Q: What does DFT-r2SCAN give for an In atom (neighbours O at 2.01, 2.12, 2.13, 2.23 and 2.27 Å; nearest metal Ga at 3.37 Å; 2.29 Å from the defect) at an O vacancy (charge +2; the missing O was bonded to 3 In and 1 Ga; nearest metals In at 2.1 Å, Ga at 2.2 Å, In at 2.3 Å, In at 2.6 Å and Ga at 3.4 Å) in a-In-Ga-O (cation ratio In:Ga = 1:1) (remark: not checked against measurements; a learned potential made the glass; without the cell's charged background, about 0.2 eV higher per unit of positive charge; with the core hole its sign may differ)?
A: The initial-state In 1s binding-energy shift (relative to its element's mean in the defect-free film) is 0.38 eV and the initial-state In 1s binding-energy shift (relative to the same atom without the defect) is 0.78 eV.

Q: What does DFT-r2SCAN give for an In atom (bonded to 6 O; 3.77 Å from the defect) at an O vacancy (charge 0; the missing O was bonded to 3 In; nearest metals In at 1.8 Å, In at 1.9 Å, In at 2.4 Å, Zn at 3.0 Å and In at 3.8 Å) in a-In-Zn-O (cation ratio In:Zn = 5:1) (remark: not checked against measurements; a learned potential made the glass; with the core hole its sign may differ)?
A: The initial-state In 1s binding-energy shift (relative to its element's mean in the defect-free film) is -0.22 eV and the initial-state In 1s binding-energy shift (relative to the same atom without the defect) is -0.01 eV.

Task: estimate the DFT-r2SCAN result for an In atom (bonded to 6 O; 3.64 Å from the defect) at an O vacancy (charge +2; the missing O was bonded to 2 Ga and 1 Zn; nearest metals Zn at 2.0 Å, Ga at 2.4 Å, Ga at 3.0 Å, Zn at 3.5 Å and In at 3.6 Å) in amorphous In-Ga-Zn oxide (In:Ga:Zn = 1:4:1) (remark: not checked against measurements; a learned potential made the glass; without the cell's charged background, about 0.2 eV higher per unit of positive charge; with the core hole its sign may differ).
Answer: initial-state In 1s binding-energy shift (relative to its element's mean in the defect-free film) -0.30 eV and initial-state In 1s binding-energy shift (relative to the same atom without the defect) 0.02 eV

Task: estimate the DFT-r2SCAN result for an In atom (bonded to 6 O; 3.57 Å from the defect) at interstitial H (charge -1; as H on metal; nearest metals In at 1.9 Å, In at 2.0 Å, Zn at 2.5 Å, Zn at 2.8 Å and In at 3.0 Å) in a-In-Zn-O (cation ratio In:Zn = 2:1) (remark: not checked against measurements; a learned potential made the glass; usually not the lowest form at this charge; without the cell's charged background, about 0.2 eV higher per unit of positive charge; with the core hole its sign may differ).
Answer: initial-state In 1s binding-energy shift (relative to its element's mean in the defect-free film) -0.32 eV and initial-state In 1s binding-energy shift (relative to the same atom without the defect) -0.04 eV

Q: What does DFT-r2SCAN give for an In atom (bonded to 6 O; 2.96 Å from the defect) at an O vacancy holding two H (charge 0; as two H on metals; the missing O was bonded to 1 In and 2 Ga; nearest metals Ga at 1.9 Å, Ga at 2.0 Å, In at 2.5 Å, In at 3.1 Å and In at 3.3 Å) in a-In-Ga-O (cation ratio In:Ga = 2:1) (remark: not checked against measurements; a learned potential made the glass; with the core hole its sign may differ)?
A: The initial-state In 1s binding-energy shift (relative to its element's mean in the defect-free film) is 0.25 eV and the initial-state In 1s binding-energy shift (relative to the same atom without the defect) is 0.07 eV.

Q: What does DFT-r2SCAN give for an In atom (neighbours O at 2.04, 2.09, 2.09, 2.21 and 2.26 Å; nearest metal Zn at 2.94 Å; 2.78 Å from the defect) at interstitial H (charge +1; as a hydroxyl; nearest metals Zn at 2.3 Å, Zn at 2.4 Å, Zn at 2.5 Å, In at 2.6 Å and Zn at 2.7 Å) in amorphous In-Zn oxide (In:Zn = 1:2) (remark: not checked against measurements; a learned potential made the glass; includes a lasting rearrangement of the glass; without the cell's charged background, about 0.2 eV higher per unit of positive charge; with the core hole its sign may differ)?
A: The initial-state In 1s binding-energy shift (relative to its element's mean in the defect-free film) is 0.09 eV and the initial-state In 1s binding-energy shift (relative to the same atom without the defect) is 0.15 eV.

Task: estimate the DFT-r2SCAN result for an In atom (bonded to 6 O; 3.85 Å from the defect) at interstitial H (charge +1; as a hydroxyl; nearest metals Ga at 2.4 Å, In at 2.6 Å, In at 2.7 Å, Zn at 2.8 Å and In at 3.0 Å) in amorphous multicomponent oxide with In, Ga and Zn cations in a mole ratio of 3:1:1 (remark: not checked against measurements; a learned potential made the glass; without the cell's charged background, about 0.2 eV higher per unit of positive charge; with the core hole its sign may differ).
Answer: initial-state In 1s binding-energy shift (relative to its element's mean in the defect-free film) -0.15 eV and initial-state In 1s binding-energy shift (relative to the same atom without the defect) 0.08 eV

Task: estimate the DFT-r2SCAN result for an In atom (bonded to 5 O; 3.60 Å from the defect) at an O vacancy (charge +2; the missing O was bonded to 4 In; nearest metals In at 2.2 Å, In at 2.6 Å, In at 2.7 Å, In at 2.8 Å and In at 3.6 Å) in In₂O₃ with an amorphous structure (remark: not checked against measurements; a learned potential made the glass; includes a lasting rearrangement of the glass; without the cell's charged background, about 0.2 eV higher per unit of positive charge; with the core hole its sign may differ).
Answer: initial-state In 1s binding-energy shift (relative to its element's mean in the defect-free film) 0.10 eV and initial-state In 1s binding-energy shift (relative to the same atom without the defect) -0.08 eV

Q: What does DFT-r2SCAN give for an In atom (bonded to 5 O; 2.84 Å from the defect) at interstitial H (charge +1; as a hydroxyl; nearest metals In at 2.5 Å, In at 2.6 Å, In at 2.6 Å, In at 2.8 Å and In at 3.1 Å) in amorphous multicomponent oxide with In, Ga and Zn cations in a mole ratio of 10:1:1 (remark: not checked against measurements; a learned potential made the glass; includes a lasting rearrangement of the glass; without the cell's charged background, about 0.2 eV higher per unit of positive charge; with the core hole its sign may differ)?
A: The initial-state In 1s binding-energy shift (relative to its element's mean in the defect-free film) is 0.28 eV and the initial-state In 1s binding-energy shift (relative to the same atom without the defect) is 0.02 eV.

Q: What does DFT-r2SCAN give for an In atom (neighbours O at 2.05, 2.07, 2.17, 2.28, 2.35 and 2.47 Å; nearest metal Zn at 3.18 Å) in a-In-Zn-O (cation ratio In:Zn = 1:3) (defect-free, quenched sample 5) (remark: not checked against measurements; a learned potential made the glass)?
A: The initial-state In 1s binding-energy shift (relative to its element's mean in the defect-free film) is -0.01 eV.

Task: estimate the DFT-r2SCAN result for an In atom (bonded to 5 O; 3.64 Å from the defect) at an O vacancy holding one H (charge +1; as H on metal; the missing O was bonded to 2 Ga and 1 Zn; nearest metals Ga at 1.6 Å, Zn at 2.6 Å, Ga at 2.7 Å, Ga at 2.9 Å and Ga at 3.1 Å) in amorphous multicomponent oxide with In, Ga and Zn cations in a mole ratio of 1:2:1 (remark: not checked against measurements; a learned potential made the glass; without the cell's charged background, about 0.2 eV higher per unit of positive charge; with the core hole its sign may differ).
Answer: initial-state In 1s binding-energy shift (relative to its element's mean in the defect-free film) -0.35 eV and initial-state In 1s binding-energy shift (relative to the same atom without the defect) 0.07 eV

Q: What does DFT-r2SCAN give for an In atom (bonded to 6 O; 3.06 Å from the defect) at interstitial H (charge +1; as a hydroxyl; nearest metals Ga at 2.5 Å, In at 2.6 Å, In at 2.9 Å, In at 3.0 Å and In at 3.1 Å) in a-In-Ga-O (cation ratio In:Ga = 3:1) (remark: not checked against measurements; a learned potential made the glass; without the cell's charged background, about 0.2 eV higher per unit of positive charge; with the core hole its sign may differ)?
A: The initial-state In 1s binding-energy shift (relative to its element's mean in the defect-free film) is -0.51 eV and the initial-state In 1s binding-energy shift (relative to the same atom without the defect) is 0.08 eV.

Task: estimate the DFT-r2SCAN result for an In atom (with a share of the trapped electrons; neighbours O at 2.15, 2.24, 2.32 and 2.33 Å; nearest metal Zn at 2.67 Å; 1.89 Å from the defect) at an O vacancy with one H 3.7 Å away (charge -1; as H on metal; the missing O was bonded to 2 Ga and 1 Zn; the metals nearest to the vacant site are Zn at 1.4 Å, In at 1.9 Å, Zn at 2.3 Å, Ga at 3.0 Å and Zn at 3.3 Å) in amorphous In-Ga-Zn oxide (In:Ga:Zn = 1:1:2) (remark: not checked against measurements; a learned potential made the glass; metals trap two of the electrons, and in HSE06 such forms are almost never as stable as charge +1; without the cell's charged background, about 0.2 eV higher per unit of positive charge; with the core hole its sign may differ).
Answer: initial-state In 1s binding-energy shift (relative to its element's mean in the defect-free film) 0.16 eV and initial-state In 1s binding-energy shift (relative to the same atom without the defect) 0.23 eV

Task: estimate the DFT-r2SCAN result for an In atom (bonded to 6 O; 3.03 Å from the defect) at interstitial H (charge +1; as a hydroxyl; nearest metals In at 2.5 Å, Zn at 2.5 Å, Zn at 2.8 Å, In at 2.9 Å and In at 3.0 Å) in amorphous multicomponent oxide with In, Ga and Zn cations in a mole ratio of 3:2:1 (remark: not checked against measurements; a learned potential made the glass; without the cell's charged background, about 0.2 eV higher per unit of positive charge; with the core hole its sign may differ).
Answer: initial-state In 1s binding-energy shift (relative to its element's mean in the defect-free film) 0.16 eV and initial-state In 1s binding-energy shift (relative to the same atom without the defect) 0.20 eV

Q: What does DFT-r2SCAN give for an In atom (bonded to 6 O; 3.77 Å from the defect) at an O vacancy holding one H (charge +1; as H on metal; the missing O was bonded to 1 In and 3 Ga; nearest metals Ga at 1.9 Å, Ga at 1.9 Å, Ga at 2.4 Å, In at 2.7 Å and Ga at 3.2 Å) in amorphous In-Ga oxide (In:Ga = 1:2) (remark: not checked against measurements; a learned potential made the glass; without the cell's charged background, about 0.2 eV higher per unit of positive charge; with the core hole its sign may differ)?
A: The initial-state In 1s binding-energy shift (relative to its element's mean in the defect-free film) is -0.26 eV and the initial-state In 1s binding-energy shift (relative to the same atom without the defect) is 0.13 eV.

Q: What does DFT-r2SCAN give for an In atom (bonded to 5 O; 2.85 Å from the defect) at interstitial H (charge +1; as a hydroxyl; nearest metals Ga at 2.6 Å, In at 2.7 Å, In at 2.8 Å, In at 2.9 Å and Zn at 3.3 Å) in amorphous In-Ga-Zn oxide (In:Ga:Zn = 5:1:6) (remark: not checked against measurements; a learned potential made the glass; without the cell's charged background, about 0.2 eV higher per unit of positive charge; with the core hole its sign may differ)?
A: The initial-state In 1s binding-energy shift (relative to its element's mean in the defect-free film) is 0.50 eV and the initial-state In 1s binding-energy shift (relative to the same atom without the defect) is 0.39 eV.

Task: estimate the DFT-r2SCAN result for an In atom (bonded to 5 O; 3.75 Å from the defect) at interstitial H (charge +1; as a hydroxyl; nearest metals Ga at 2.4 Å, Ga at 2.5 Å, In at 2.7 Å, Ga at 2.9 Å and Ga at 3.0 Å) in amorphous multicomponent oxide with In, Ga and Zn cations in a mole ratio of 2:3:1 (remark: not checked against measurements; a learned potential made the glass; without the cell's charged background, about 0.2 eV higher per unit of positive charge; with the core hole its sign may differ).
Answer: initial-state In 1s binding-energy shift (relative to its element's mean in the defect-free film) -0.17 eV and initial-state In 1s binding-energy shift (relative to the same atom without the defect) 0.14 eV

Task: estimate the DFT-r2SCAN result for an In atom (bonded to 6 O; 3.76 Å from the defect) at interstitial H (charge +1; as a hydroxyl; nearest metals Zn at 2.2 Å, Zn at 2.4 Å, Zn at 2.4 Å, Zn at 2.5 Å and Zn at 3.2 Å) in amorphous In-Ga-Zn oxide (In:Ga:Zn = 2:1:3) (remark: not checked against measurements; a learned potential made the glass; includes a lasting rearrangement of the glass; without the cell's charged background, about 0.2 eV higher per unit of positive charge; with the core hole its sign may differ).
Answer: initial-state In 1s binding-energy shift (relative to its element's mean in the defect-free film) -0.07 eV and initial-state In 1s binding-energy shift (relative to the same atom without the defect) -0.10 eV

Task: estimate the DFT-r2SCAN result for an In atom (with a share of the trapped electrons; neighbours O at 2.19, 2.20, 2.40 and 2.43 Å; nearest metal Zn at 2.85 Å; 1.94 Å from the defect) at an O vacancy (charge 0; the missing O was bonded to 1 In and 3 Zn; nearest metals Zn at 1.5 Å, In at 1.9 Å, Zn at 2.3 Å, Zn at 2.5 Å and Zn at 3.7 Å) in amorphous In-Ga-Zn oxide (In:Ga:Zn = 2:1:2) (remark: not checked against measurements; a learned potential made the glass; with the core hole its sign may differ).
Answer: initial-state In 1s binding-energy shift (relative to its element's mean in the defect-free film) 0.47 eV and initial-state In 1s binding-energy shift (relative to the same atom without the defect) 0.00 eV

Task: estimate the DFT-r2SCAN result for an In atom (neighbours O at 2.12, 2.12, 2.16, 2.19, 2.33 and 2.46 Å; nearest metal Zn at 3.23 Å; 3.67 Å from the defect) at interstitial H (charge +1; as a hydroxyl; nearest metals Ga at 2.3 Å, In at 2.5 Å, Ga at 2.8 Å, In at 2.9 Å and Zn at 3.0 Å) in amorphous multicomponent oxide with In, Ga and Zn cations in a mole ratio of 5:1:3 (remark: not checked against measurements; a learned potential made the glass; includes a lasting rearrangement of the glass; without the cell's charged background, about 0.2 eV higher per unit of positive charge; with the core hole its sign may differ).
Answer: initial-state In 1s binding-energy shift (relative to its element's mean in the defect-free film) -0.18 eV and initial-state In 1s binding-energy shift (relative to the same atom without the defect) -0.61 eV

Task: estimate the DFT-r2SCAN result for an In atom (bonded to 5 O; 3.07 Å from the defect) at an O vacancy holding one H (charge -1; as H on metal; the missing O was bonded to 1 In and 3 Zn; nearest metals Zn at 1.7 Å, Zn at 1.9 Å, In at 2.0 Å, Zn at 2.1 Å and Zn at 3.3 Å) in amorphous multicomponent oxide with In, Ga and Zn cations in a mole ratio of 3:1:2 (remark: not checked against measurements; a learned potential made the glass; it may ionize in a larger cell; metals trap two of the electrons, and in HSE06 such forms are almost never as stable as charge +1; without the cell's charged background, about 0.2 eV higher per unit of positive charge; with the core hole its sign may differ).
Answer: initial-state In 1s binding-energy shift (relative to its element's mean in the defect-free film) 0.40 eV and initial-state In 1s binding-energy shift (relative to the same atom without the defect) 0.20 eV

Q: What does DFT-r2SCAN give for an In atom (with a share of the trapped electrons; neighbours O at 2.23, 2.24, 2.25, 2.25 and 2.46 Å; nearest metal Ga at 2.57 Å; 3.62 Å from the defect) at interstitial H (charge -1; as a hydroxyl; nearest metals Ga at 2.3 Å, Zn at 2.4 Å, Zn at 2.7 Å, In at 2.8 Å and Ga at 2.8 Å) in amorphous In-Ga-Zn oxide (In:Ga:Zn = 1:3:2) (remark: not checked against measurements; a learned potential made the glass; metals trap two of the electrons, and in HSE06 such forms are almost never as stable as charge +1; includes a lasting rearrangement of the glass; without the cell's charged background, about 0.2 eV higher per unit of positive charge; with the core hole its sign may differ)?
A: The initial-state In 1s binding-energy shift (relative to its element's mean in the defect-free film) is 0.41 eV and the initial-state In 1s binding-energy shift (relative to the same atom without the defect) is 0.30 eV.

Task: estimate the DFT-r2SCAN result for an In atom (bonded to 5 O; 2.60 Å from the defect) at an O vacancy holding two H (charge 0; as two H on metals; the missing O was bonded to 1 In, 1 Ga and 2 Zn; nearest metals Ga at 1.6 Å, Zn at 1.9 Å, In at 2.5 Å, Zn at 2.7 Å and Zn at 3.4 Å) in amorphous In-Ga-Zn oxide (In:Ga:Zn = 4:2:3) (remark: not checked against measurements; a learned potential made the glass; with the core hole its sign may differ).
Answer: initial-state In 1s binding-energy shift (relative to its element's mean in the defect-free film) -0.19 eV and initial-state In 1s binding-energy shift (relative to the same atom without the defect) 0.02 eV

Q: What does DFT-r2SCAN give for an In atom (bonded to 5 O; 2.19 Å from the defect) at an O vacancy (charge +2; the missing O was bonded to 2 In and 2 Zn; nearest metals Zn at 2.1 Å, In at 2.2 Å, In at 2.3 Å, Zn at 2.5 Å and Ga at 2.7 Å) in a-InGaZnO₄ (cooling rate 3 K/ps) (remark: not checked against measurements; a learned potential made the glass; includes a lasting rearrangement of the glass; without the cell's charged background, about 0.2 eV higher per unit of positive charge; with the core hole its sign may differ)?
A: The initial-state In 1s binding-energy shift (relative to its element's mean in the defect-free film) is -0.07 eV and the initial-state In 1s binding-energy shift (relative to the same atom without the defect) is -0.04 eV.